compound  space group  system  functional  remark  energy of formation [eV]
monoclinic CGe₂Si₃  No. 8  neutral V_{Si} (next to 2 C), 30-atom cell, chemical potentials of the pure elements  PET-MAD-S 1.6 (machine-learned potential)  -  1.9
rhombohedral ordered Ga₀.₅Al₀.₅As₀.₂₅Sb₀.₇₅  No. 160  neutral V_{Ga} (next to 4 Sb), 32-atom cell, chemical potentials of the pure elements  r2SCAN  doubtful: it includes the strain energy of another functional's geometry  2.4
cubic S₂Sn  No. 227  neutral Hᵢ, sulfur-rich, 24 atoms/cell  PET-OMAD-S (machine-learned potential)  -  0.2
rutile (O₂Ti)  -  neutral Fᵢ, titanium-rich, 24 atoms/cell  LDA  doubtful: it includes the strain energy of another functional's geometry  0.6
CuPt-ordered GaP₀.₅As₀.₅  -  neutral As_{P}, 28-atom cell, chemical potentials of the pure elements  PBE  doubtful: it includes the strain energy of another functional's geometry  0.2
MgCdZn2S4  Pm  neutral S vacancy (next to 1 Cd, 2 Mg and 1 Zn), 32-atom cell, from the pure elements  PBEsol  doubtful: it includes the strain energy of another functional's geometry  3.7
cubic Cu₃N  -  neutral V_{Cu}, copper-rich, 32 atoms/cell  r2SCAN  -  0.6
CoNiB2  Amm2  neutral B vacancy (site 2 of 2), 24-atom cell, from the pure elements  MACE-MPA-0 (machine-learned potential)  -  0.4
rhombohedral AlInLuO₆Sc  No. 146  neutral Al_{Sc}, 40-atom cell, chemical potentials of the pure elements  r2SCAN  doubtful  2.1
monoclinic ordered Sn₀.₂₅Ge₀.₂₅Si₀.₅O₂  No. 5  neutral V_{O} (site 2 of 4), 24-atom cell, chemical potentials of the pure elements  PBE  doubtful: it includes the strain energy of another functional's geometry  3.6
tetragonal Pd₂Pt  No. 139  neutral V_{Pd}, platinum-rich, 27 atoms/cell  PET-OMat-S (machine-learned potential)  -  1.1
rhombohedral GeS₄Sb₂  No. 160  neutral V_{Sb} (site 2 of 2), 28-atom cell, chemical potentials of the pure elements  rev-vdW-DF2  -  1.0
cubic CaF₂  -  neutral V_{F}, fluorine-rich, 48 atoms/cell  SevenNet-l3i5 (machine-learned potential)  -  6.5
hexagonal PtSbSr  No. 187  neutral V_{Sb}, +0.75% biaxial epitaxial strain on (0001) (ordered-phase indexing), 24-atom simulation cell, elemental phases as reference  PBEsol  -  3.0
In2PAs  I-42d  neutral P-on-In antisite, 32-atom cell, from the pure elements  PBE  doubtful: it includes the strain energy of another functional's geometry  2.0
triclinic Ga₂O₃  No. 2  neutral V_{Ga} (4-fold site), gallium-rich, 30 atoms/cell  PBE  -  9.0
orthorhombic ordered Hf₀.₅Ti₀.₅Si₂  No. 22  neutral V_{Hf}, 36-atom cell, chemical potentials of the pure elements  PBEsol  -  3.9
rhombohedral ordered PbSe₀.₅Te₀.₅  No. 166  neutral Te_{Se}, 28-atom cell, chemical potentials of the pure elements  MACE-MPA-0 (machine-learned potential)  -  0.3
monoclinic NbSeTe  No. 8  neutral Se_{Te} (site 1 of 3), 27-atom cell, chemical potentials of the pure elements  PBEsol  doubtful: it includes the strain energy of another functional's geometry  -0.7
hexagonal NbS₂  No. 194  neutral Nᵢ, niobium-rich, 24 atoms/cell  r2SCAN+rVV10  doubtful: it includes the strain energy of another functional's geometry  1.4
zincblende BN  -  neutral Nᵢ, boron-rich, 32 atoms/cell  SevenNet-0 (machine-learned potential)  -  9.0
cubic C₆Cs₂IrLiN₆  No. 225  neutral V_{Cs}, 32-atom cell, chemical potentials of the pure elements  MACE-MPA-0 (machine-learned potential)  -  3.5
orthorhombic ordered RuCl₁.₅Br₁.₅  No. 38  neutral V_{Br} (site 2 of 2), 32-atom cell, chemical potentials of the pure elements  MACE-MPA-0 (machine-learned potential)  doubtful: it includes the strain energy of another functional's geometry  2.1
trigonal ordered W₀.₇₅Mo₀.₂₅STe  No. 156  neutral V_{W} (site 2 of 3), 36-atom cell, chemical potentials of the pure elements  LDA  doubtful: it includes the strain energy of another functional's geometry  3.5
rhombohedral B₆PtRh₅  No. 155  neutral Bᵢ, 24-atom cell, chemical potentials of the pure elements  PET-MAD-S 1.6 (machine-learned potential)  -  2.7
alpha-GeTe  -  neutral Geᵢ, -1.6% biaxial (0001) strain, 32-atom supercell, Te-rich conditions  WC  doubtful: it includes the strain energy of another functional's geometry  2.6
InF3  R-3c  neutral F vacancy, 32-atom cell, In-rich  PBE  -  1.3
cubic Ni₃S₄  No. 227  neutral V_{Ni} (6-fold site), nickel-rich, 28 atoms/cell  r2SCAN  -  2.8
triclinic NbS₃SeW  No. 1  neutral Nb_{W} (next to 3 S and 3 Se), 24-atom cell, chemical potentials of the pure elements  PET-OMat-S (machine-learned potential)  doubtful: it includes the strain energy of another functional's geometry  -0.4
SnGe7Si4  P3m1  neutral Ge vacancy (site 2 of 7), 36-atom cell, from the pure elements  r2SCAN  doubtful: it includes the strain energy of another functional's geometry  1.0
LiBiO2  Pmm2  neutral F interstitial, under +4.5% of biaxial strain in the (100) plane (on the ordered crystal's own axes), 32-atom cell, from the pure elements  PBE+D3(BJ)  -  -3.0
hexagonal ordered Mg₀.₆₂₅Hg₀.₃₇₅  No. 193  neutral Hg_{Mg} (8-fold site), magnesium-rich, 32 atoms/cell  PBE  -  1.0